{"compound": "MnAuSi2", "space_group": "C2/m", "method": "r2SCAN meta-GGA", "theoretical density [g/cm^3]": 9.48, "energy above the convex hull of competing phases [meV atom⁻¹]": 59, "cohesive energy [eV per atom]": 4.14, "total density of states (TDOS) at EF [per eV per atom]": 0.20}
{"compound": "Ba2MoN2", "space_group": "Cmcm", "method": "r2SCAN meta-GGA", "theoretical density [g/cm^3]": 5.76, "energy above the convex hull of competing phases [meV atom⁻¹]": 253, "cohesive energy [eV per atom]": 4.47, "total density of states (TDOS) at EF [per eV per atom]": 0.33}
{"compound": "monoclinic CoMnO₅B", "space_group": "P2₁/c", "method": "r2SCAN+U", "theoretical density [g/cm^3]": 4.66, "energy above the convex hull of competing phases [meV atom⁻¹]": 110}
{"compound": "ZrBr4", "space_group": "P2/c", "experiment": "ZrBr4 (Pa-3): cohesive energy = 3.75 eV per atom (heats of formation); ZrBr4 (cubic, Pa-3): density = 3.98 g/cm³ (298 K)", "method": "r2SCAN+rVV10", "theoretical density [g/cm^3]": 4.25, "energy above the convex hull of competing phases [meV atom⁻¹]": -174, "cohesive energy [eV per atom]": 3.96}
{"compound": "monoclinic In₂Zn₂Se₅", "space_group": "Pm", "method": "r2SCAN+rVV10", "theoretical density [g/cm^3]": 5.50, "energy above the convex hull of competing phases [meV atom⁻¹]": 11, "cohesive energy [eV per atom]": 3.21}
{"compound": "Sc2GeS5", "space_group": "P-1", "method": "r2SCAN+rVV10", "theoretical density [g/cm^3]": 3.13, "energy above the convex hull of competing phases [meV atom⁻¹]": 58, "cohesive energy [eV per atom]": 4.96}
{"compound": "cubic Cs₄SiTe₄", "space_group": "P-43m", "method": "r2SCAN meta-GGA", "theoretical density [g/cm^3]": 4.09, "energy above the convex hull of competing phases [meV atom⁻¹]": 71, "cohesive energy [eV per atom]": 2.82}
{"compound": "orthorhombic MnTiSi₂", "space_group": "Cmmm", "system": "spin-restricted", "method": "r2SCAN meta-GGA", "theoretical density [g/cm^3]": 5.13, "cohesive energy [eV per atom]": 4.83, "total density of states (TDOS) at EF [per eV per atom]": 0.802}
{"compound": "Y2ZnGeO6", "space_group": "C2", "method": "r2SCAN meta-GGA", "theoretical density [g/cm^3]": 5.56, "energy above the convex hull of competing phases [meV atom⁻¹]": 17, "cohesive energy [eV per atom]": 5.91}
{"compound": "Mg2CoSe3", "space_group": "R-3m", "method": "r2SCAN+rVV10", "theoretical density [g/cm^3]": 4.94, "energy above the convex hull of competing phases [meV atom⁻¹]": 85, "cohesive energy [eV per atom]": 3.79}
{"compound": "monoclinic SnZnCuCrVMg", "space_group": "C2/m", "method": "r2SCAN meta-GGA", "theoretical density [g/cm^3]": 6.47, "energy above the convex hull of competing phases [meV atom⁻¹]": 68, "cohesive energy [eV per atom]": 3.17, "total density of states (TDOS) at EF [per eV per atom]": 0.23}
{"compound": "trigonal Mo₃N₄", "space_group": "P-31m", "method": "r2SCAN meta-GGA", "theoretical density [g/cm^3]": 7.68, "cohesive energy [eV per atom]": 5.65, "total density of states (TDOS) at EF [per eV per atom]": 0.11}
{"compound": "ScNbSe4", "space_group": "P1", "method": "r2SCAN+rVV10", "theoretical density [g/cm^3]": 5.25, "energy above the convex hull of competing phases [meV atom⁻¹]": 87, "cohesive energy [eV per atom]": 4.89, "total density of states (TDOS) at EF [per eV per atom]": 0.37}
{"compound": "hexagonal NiMn₃Zr₂", "space_group": "P6₃/mmc", "method": "r2SCAN meta-GGA", "theoretical density [g/cm^3]": 6.96, "energy above the convex hull of competing phases [meV atom⁻¹]": 7, "cohesive energy [eV per atom]": 4.53, "total density of states (TDOS) at EF [per eV per atom]": 0.79}
{"compound": "orthorhombic Zr₃C", "space_group": "Fddd", "method": "r2SCAN meta-GGA", "theoretical density [g/cm^3]": 6.10, "energy above the convex hull of competing phases [meV atom⁻¹]": 112, "cohesive energy [eV per atom]": 6.62, "total density of states (TDOS) at EF [per eV per atom]": 0.52}
{"compound": "monoclinic Ta₂TiO₇", "space_group": "P2₁/c", "method": "r2SCAN+rVV10", "theoretical density [g/cm^3]": 7.64, "cohesive energy [eV per atom]": 7.35}
{"compound": "monoclinic NbY₂O₅", "space_group": "C2/m", "method": "r2SCAN meta-GGA", "theoretical density [g/cm^3]": 5.36, "energy above the convex hull of competing phases [meV atom⁻¹]": 16, "cohesive energy [eV per atom]": 7.13}
{"compound": "Zn3Ge3N4", "space_group": "P21", "method": "r2SCAN meta-GGA", "theoretical density [g/cm^3]": 6.13, "energy above the convex hull of competing phases [meV atom⁻¹]": 89, "cohesive energy [eV per atom]": 3.70, "total density of states (TDOS) at EF [per eV per atom]": 0.09}
{"compound": "Fe15Ni17", "space_group": "R-3m", "method": "DFT (PBEsol)", "theoretical density [g/cm^3]": 8.83, "energy above the convex hull of competing phases [meV atom⁻¹]": 82, "total density of states (TDOS) at EF [per eV per atom]": 1.07}
{"compound": "Ti7Mn8Sn5", "space_group": "Cmcm", "method": "r2SCAN meta-GGA", "theoretical density [g/cm^3]": 6.56, "energy above the convex hull of competing phases [meV atom⁻¹]": 53, "cohesive energy [eV per atom]": 3.95, "total density of states (TDOS) at EF [per eV per atom]": 0.68}
{"compound": "monoclinic NbTiMgTlNaTe₅", "space_group": "Pm", "method": "r2SCAN meta-GGA", "theoretical density [g/cm^3]": 6.21, "energy above the convex hull of competing phases [meV atom⁻¹]": 71, "cohesive energy [eV per atom]": 3.47, "total density of states (TDOS) at EF [per eV per atom]": 0.15}
{"compound": "hexagonal CdLi₂Ge", "space_group": "P6₃/mmc", "method": "r2SCAN+D4", "theoretical density [g/cm^3]": 4.52, "energy above the convex hull of competing phases [meV atom⁻¹]": -20, "total density of states (TDOS) at EF [per eV per atom]": 0.07}
{"compound": "monoclinic TiCa₄O₅", "space_group": "C2/m", "method": "r2SCAN+U", "theoretical density [g/cm^3]": 3.43, "energy above the convex hull of competing phases [meV atom⁻¹]": 65}
{"compound": "trigonal InSc₃LaN₅", "space_group": "P-3", "method": "r2SCAN meta-GGA", "theoretical density [g/cm^3]": 5.57, "energy above the convex hull of competing phases [meV atom⁻¹]": 98, "cohesive energy [eV per atom]": 5.77}